Simulation summary

At the LDA level, ordered Ba<sub>0.5</sub>Ca<sub>0.5</sub>ZrO<sub>3</sub> (#123) (remark: doubtful) shows a crystal density of 5.516 g/cm3.

At the PBE level, ordered Sr<sub>0.5</sub>Ca<sub>0.5</sub>FeBi<sub>2</sub> (#99) (remark: not the ground state) shows a crystal density of 8.088 g/cm3, an avg. NN distance r<sub>NN</sub> of 3.022 Å and a lattice parameter a of 4.506 Å.